Task: estimate the LDA result for NaPF4 (space group R-3m, No. 166).
Answer: heat of formation -2.27 eV/atom

Task: estimate the PBE+D3(BJ) result for VSnS4 (space group P3m1, No. 156).
Answer: unit cell dimension a 3.473 Å, c-axis lattice parameter 11.40 Å, D_calc 4.153 g/cc, average nearest-neighbor distance ⟨dNN⟩ 2.470 Å, shortest Sn–neighbor distance in the first coordination shell 2.529 Å and maximum first-shell Sn–neighbour separation r_max 2.531 Å

Task: estimate the rev-vdW-DF2 result for Ge2O3H2 (space group R-3, No. 148).
Answer: calculated smallest direct gap 4.513 eV

Q: What does GGA-PBEsol give for ScInO3 (space group R3c, No. 161)?
A: The C33 is 228.5 GPa, the C44 is 71.12 GPa, the νH is 0.323, the polycrystalline longitudinal sound velocity is 6.895 km/s, the transverse acoustic velocity vT in polycrystalline form is 3.526 km/s and the Debye characteristic temperature from elastic data is 510.9 K.

Task: estimate the r2SCAN+rVV10 result for ordered BaZr0.5Ti0.5O3 (space group P4/mmm, No. 123) (+3% uniaxial strain along [001], other dimensions held) (remark: doubtful).
Answer: electron effective mass m* 0.74 m_e

Task: estimate the GGA-PBEsol result for Mg4CdSnO6 (space group P-3m1).
Answer: D_calc 5.361 g/cc, average nearest-neighbor distance ⟨dNN⟩ 2.174 Å, unit cell dimension a 3.094 Å, c-axis lattice parameter 15.86 Å and average Sn-site bond length (6 nearest neighbors) 2.500 Å

Q: What does LDA give for AgMo3 (space group Cmmm, No. 65)?
A: The atomic volume is 15.3 Å³/atom.

Task: estimate the PBEsol+SOC result for SnCdS2 (space group P4/mmm, No. 123) (+2% uniaxial strain along [100]).
Answer: electronic DOS in a window of about ±0.2 eV centered on the Fermi energy 0.191 states/eV per atom and Fermi-surface average of vF 6.443 10⁵ m/s

Task: estimate the GGA-PBEsol result for HfVRe (space group Imma, No. 74) (+1.5% shear strain between [001] and [100]).
Answer: calculated E_gap 0.00 eV

Q: What does optB86b-vdW give for Sn2BiBr (space group Amm2, No. 38) (at 1.5 GPa)?
A: The electronic DOS in a window of about ±0.2 eV centered on the Fermi energy is 0.412 states/eV per atom and the Fermi-surface average of vF is 6.699 10⁵ m/s.

Task: estimate the GGA-PBEsol result for FeCo3 (space group Cmmm, No. 65) (+2.4% biaxial strain in the (001) plane).
Answer: electronic DOS in a window of about ±0.2 eV centered on the Fermi energy 1.031 states/eV per atom, Fermi-surface average of vF 3.016 10⁵ m/s, degree of spin polarisation around EF -68.75 %, largest atomic spin magnetic moment 2.533 μB, E(ε) − E(0) 16.18 meV/atom and mean biaxial stress (tension positive) 9.559 GPa

Task: estimate the GGA-PBE result for CsLuSeTe (space group Pmm2).
Answer: electron effective mass m* 0.41 m_e